{"formula": "reaction (CH₃)₃CNH₂* + O* → (CH₃)₃CNH* + OH* on the Mo(110) surface", "xc": "r²SCAN+rVV10//rev-vdW-DF2", "remark": "not checked against measurements", "reaction energy at infinite separation of the adsorbed species [eV]": 0.20}